Crystal; Space group; System; Method; Result
Ti₅Ru₈Al₃; P2/m, #10; neutral Ti monovacancy (next to 1 Al, 8 Ru and 5 Ti), 32-atom supercell; r2SCAN; density of states within about 0.4 eV of the Fermi level 0.611 states/eV per atom
CsRb₃Na₂As₂; P3m1, #156; -; HSE06; energy of formation -0.37 eV/atom
MgAs₂; Pna2₁, #33; -; MACE-MPA-0 (machine-learned potential); volume 27.6 Å³/atom
CrAl12; Im-3; -; rMS-RPBEl; density of states within about 0.4 eV of the Fermi level 0.383 states/eV per atom
TiRuNiAl; Pmmm; -; OFR2; density of states within about 0.4 eV of the Fermi level 0.671 states/eV per atom
HfCoZn; P21/m; -; r2SCAN; "lattice constant a 3.982 Å; lattice constant b 5.028 Å; lattice constant c 4.847 Å; density 11.36 g/cm³; mean distance to the nearest neighbour 2.547 Å; mean distance from Hf to its 15 nearest neighbours 2.948 Å"
Ti₂Au₂AlIn; Amm2, #38; -; HSE06; volume 17.3 Å³/atom
TiGeO₄(100) surface; I-4m2, #119; 7.4 Å thin film; LDA; calculated smallest direct gap 2.958 eV
Ba₂GaSnP; P-1, #2; neutral Ba monovacancy (3-fold site), 30-atom simulation cell, with respect to the elemental phases; r2SCAN; defect formation energy 4.58 eV
Tl3AlGa2Se4Te2; Cm; -; rVV10; energy of formation -0.29 eV/atom
Y₂Mg₃Ge₂; P-1, #2; -; HSE06; density of states within about 0.4 eV of the Fermi level 0.410 states/eV per atom
ZrTa₇C₄; P3m1, #156; -; PET-MAD-S 1.6 (machine-learned potential); "transverse speed of sound in a polycrystal 2.929 km/s; elastic Debye temperature 402.1 K"